At the MACE-MPA-0 (machine-learned potential) level, neodymium cobalt oxide (Nd2CoO4) (space group Fmmm, orthorhombic) (remark: not the ground state) shows a V/N of 13.2 Å³/atom. According to PW91, cobalt nickel silicide (Co3NiSi8) (space group Pmmm, orthorhombic) (uniaxial strain ∥ [001]: +3%) has a near-Fermi-level density of states (DOS, window half-width ≈ 0.4 eV) of 0.281 states/eV per atom. At the DFT (PBE) level, lead zinc telluride (PbZnTe2) (space group I4/mcm, tetragonal) shows a ΔEf of 0.05 eV atom⁻¹. According to rev-vdW-DF2, Pb2CGe (space group P3m1, trigonal) (under 2 GPa pressure) has a V/N of 23.2 Å³/atom.